The etch step (*O)3SiF + HF(g) → (*O)2SiF2 + *OH (HF breaking the Si-O back bond, with a neighbouring group of the surface as the proton's relay) on α-cristobalite SiO2(101) with 4.9 single silanols per nm² (1.63 nm² cell) was studied in ωB97M-V//r2SCAN+rVV10 (remark: r2SCAN+rVV10 missed its lab check on barriers), where its activation energy E_a, referenced to the adsorbed state equals 1.90 eV, its apparent activation barrier relative to the separated reactants equals 1.28 eV and its reverse activation barrier, E_a,rev equals 1.00 eV.
Within r2SCAN+rVV10, the reaction SiH4(g) + H* → SiH3* + H2(g) (exchange with a surface group; the molecule's Si atom gives one of its own H atoms to the leaving group, and takes the surface's) at a surface Si atom that is rebonded to a step on H-terminated Si(001)-(2×1) with rebonded SB steps (4.73 nm² surface cell) (remark: not checked against measurements) is found to have an E_a (relative to the adsorbed state) of 2.28 eV, a relative energy of the transition state (zero = separated reactants) of 2.08 eV, a reverse barrier height with respect to the products in their adsorbed state of 2.28 eV and an overall reaction barrier, maximum energy rise from any state to a subsequent state, including product desorption of 2.28 eV.